{"formula": "InSbSSe2", "sg": "P3m1, no. 156", "case": "[11-20], [1-100] shear strain component = +4.5%", "xc": "PET-OMAD-S+D3(BJ) (machine-learned potential)", "remark": "without LO-TO splitting", "top zone-centre optical mode [cm^-1]": 238}
{"formula": "Sr3GaO", "sg": "Pm-3m", "xc": "SevenNet-l3i5 (machine-learned potential)", "remark": "without LO-TO splitting", "top zone-centre optical mode [cm^-1]": 237}
{"formula": "Sn4SeTe3", "sg": "R-3m, no. 166", "xc": "SevenNet-0 (machine-learned potential)", "remark": "without LO-TO splitting", "top zone-centre optical mode [cm^-1]": 146}
{"formula": "PbSr3S4", "sg": "P4/mmm, no. 123", "xc": "SevenNet-0 (machine-learned potential)", "remark": "without LO-TO splitting", "top zone-centre optical mode [cm^-1]": 230}
{"formula": "Zn2HgMgS4", "sg": "P3m1, no. 156", "xc": "MACE-MPA-0+D3(BJ) (machine-learned potential)", "remark": "without LO-TO splitting", "top zone-centre optical mode [cm^-1]": 357}
{"formula": "BAl4Sb5", "sg": "I-4", "xc": "DFT-PBEsol", "remark": "without LO-TO splitting", "top zone-centre optical mode [cm^-1]": 517}
{"formula": "Si7C", "sg": "Pm, no. 6", "case": "at the lattice parameters of Ge7C", "xc": "hybrid DFT (HSE06)", "remark": "without LO-TO splitting", "top zone-centre optical mode [cm^-1]": 626}
{"formula": "Ba4N2FI", "sg": "R-3m, no. 166", "xc": "PBEsol0", "remark": "without LO-TO splitting", "top zone-centre optical mode [cm^-1]": 432}